Computed values

1. LiP₂ in No. 10: r2SCAN meta-GGA volume 19.2 Å^3/atom
2. B2 PdAl in Pm-3m: r2SCAN+rVV10 volume 14.1 Å^3/atom